DFT results

clean Ru(0001), reaction Ru(tmm)(CO)3 → C7H5O3Ru* + H* (by C-H scission; Ru(tmm)(CO)3 = tricarbonyl(trimethylenemethane)ruthenium) at a full inhibitor layer of butylphosphonic acid (bound by BuPO3H2 → PC4H10O3* + ½ H2; 5.7 per nm²), surface cell area 1.57 nm² | r2SCAN+rVV10 (remark: not checked against measurements; a surface atom is drawn up, over an unknown barrier; from a constrained structure, not a true saddle; its electronic state is in doubt; the reference layer relaxed to a lower form) | TS energy relative to separated reactants 7.89 eV | barrier height measured from the adsorbed state 8.29 eV | increase in TS energy caused by the inhibitor, relative to the uninhibited surface, each at its best site 11.52 eV
clean p(2×2)-reconstructed Si(100) surface with asymmetric dimers, reaction Si3H8 → Si2H5* + SiH3*, surface cell area 1.18 nm² | rev-vdW-DF2//r2SCAN+rVV10 (remark: r2SCAN+rVV10 missed its lab check on barriers; a higher saddle may lie on the way; a lower path may exist) | TS energy relative to separated reactants -0.69 eV | largest E_a from a path minimum 1.58 eV
amorphous fluorinated silicon oxide (SiOF) with 7 at.% fluorine (simulation cell Si36F8O68), reaction Si-O + H2 → Si-H + H-O of one molecule with one Si-O bond, cleavage of one 1.62 Å bond selected for a low-lying TS, attacked Si coordinated to 1 F and 3 O, departing O to 2 Si, bond angle 135° at that O | r2SCAN+rVV10 (remark: barely checked against measurements; the glass is a bond-switching model; probably about 0.2 eV too low, to judge by coupled cluster on molecules) | reaction barrier measured from the free molecule and the empty glass 2.31 eV | E_TS − E(lowest state of the molecule beside the bond) 2.41 eV
amorphous Al2O3 with 7.2×10¹⁴ OH/cm², reaction [C6H6N]* + MoOF4 → F* + [C6H6N]MoOF3 at a full inhibitor layer of aniline (bound by aniline + OH* → C6H6N* + H2O; 4.5 per nm²), surface cell area 1.11 nm² | optB88-vdW//r2SCAN+rVV10 (remark: not checked against measurements; from a constrained structure, not a true saddle; one patch of a glass that a learned potential made; the slab has a lower form; the top may be a constrained point on the way into the layer) | TS energy relative to separated reactants 0.32 eV
amorphous HfO2 with 6.7×10¹⁴ OH/cm², reaction O-H* + Hf(NMe2)4 → O-Hf(NMe2)3* + HNMe2 (Hf(NMe2)4 = tetrakis(dimethylamido)hafnium) at a full inhibitor layer of butylamine (bound by BuNH2 + OH* → C4H10N* + H2O; 4.2 per nm²), less one molecule per cell,, surface cell area 1.19 nm² | ωB97M-V//r2SCAN+rVV10 (remark: not checked against measurements; from a constrained structure, not a true saddle; one patch of a glass that a learned potential made; the top may be a constrained point on the way into the layer) | TS energy relative to separated reactants -0.52 eV | increase in TS energy caused by the inhibitor, relative to the uninhibited surface, each at its best site 1.61 eV
vitreous Ta2O5, reaction Ta-O + H2O → Ta-OH + H-O of one molecule with one Ta-O bond, one scissile bond of 1.85 Å selected for a low-lying transition state, with 5 O around the target Ta and 2 Ta around the leaving O, whose other bond is at 134° to it | r2SCAN on r2SCAN+rVV10 geometries (remark: barely checked against measurements; a learned potential made the glass; other bonds change too; probably about 0.2 eV too low, to judge by coupled cluster on molecules; the search is unsure in glasses with a metal; the attacked bond doesn't fully break; a higher saddle may lie on the way) | reaction barrier measured from the free molecule and the empty glass -0.09 eV | E_TS − E(lowest state of the molecule beside the bond) 0.70 eV
amorphous Si3N4 with 4.3 NH2 and 4.3 NH per nm², reaction N-H* + Ru(tmm)(CO)3 → N-Ru(CO)3(tmm·H)* (Ru(tmm)(CO)3 = tricarbonyl(trimethylenemethane)ruthenium) at a full inhibitor layer of acetic acid (bound by AcOH + NH2* → C2H3O2* + NH3; 4.3 per nm²), 1.16 nm² cell | r2SCAN+rVV10 (remark: not checked against measurements; its edge-sharing tetrahedra may be unusually reactive; one patch of a glass that a learned potential made; other bonds change too; the slab has a lower form) | TS energy relative to separated reactants 1.96 eV | barrier height measured from the adsorbed state 2.61 eV | increase in TS energy caused by the inhibitor, relative to the uninhibited surface, each at its best site 1.58 eV | ΔE_rxn (separated reactants → adsorbed products) 0.88 eV
clean W(110), reaction [C5H7O2]* + MoCp2H2 → H* + [C5H7O2]MoH(C5H5)2* (MoCp2H2 = bis(cyclopentadienyl)dihydridomolybdenum) at a full inhibitor layer of acetylacetone (enol) (bound by Hacac → C5H7O2* + ½ H2; 2.7 per nm²), surface cell area 1.48 nm² | r2SCAN+rVV10 (remark: not checked against measurements; from a constrained structure, not a true saddle) | TS energy relative to separated reactants 5.16 eV | barrier height measured from the adsorbed state 5.73 eV
molybdenum (110) surface with an ordered (2×1) oxygen adlayer in three-fold hollows at half-monolayer coverage, reaction RuO4 → RuO3* + O*, surface cell area 1.12 nm² | rev-vdW-DF2//r2SCAN+rVV10 (remark: r2SCAN+rVV10 missed its lab check on barriers; a higher saddle may lie on the way; other bonds change too) | TS energy relative to separated reactants -5.95 eV
amorphous SiO2 with 4.1×10¹⁴ OH/cm², reaction [C2H3O2]* + WF6 → F* + [C2H3O2]WF5 at a full inhibitor layer of acetic acid (bound by AcOH + OH* → C2H3O2* + H2O; 3.4 per nm²), less one molecule per cell,, surface cell area 1.45 nm² | r2SCAN+rVV10 (remark: not checked against measurements; an unconfirmed saddle; one patch of a glass that a learned potential made; the slab has a lower form) | TS energy relative to separated reactants 0.17 eV | barrier height measured from the adsorbed state 0.57 eV
vitreous Zn2SiO4, reaction Si-O + H2O → Si-OH + H-O of one molecule with one Si-O bond, lowest value found among bonds of this type | PBE0-D3(BJ) on r2SCAN+rVV10 geometries (remark: barely checked against measurements; a learned potential made the glass; probably about 0.2 eV too low, to judge by coupled cluster on molecules; the search is unsure in glasses with a metal; the molecule may have easier ways to react) | reaction barrier measured from the free molecule and the empty glass -0.22 eV
disordered RuO2 layer on Ru(0001), with 3.8 OH per nm² (a model of ruthenium's native oxide), reaction O-H* + SiMe2(NMe2)2 → O-SiMe2(NMe2)* + HNMe2 (SiMe2(NMe2)2 = bis(dimethylamino)dimethylsilane), 1.57 nm² cell | optB88-vdW//r2SCAN+rVV10 (remark: r2SCAN+rVV10 missed its lab check on barriers; a higher saddle may lie on the way; its electronic state is in doubt; one patch of a glass that a learned potential made) | TS energy relative to separated reactants -1.09 eV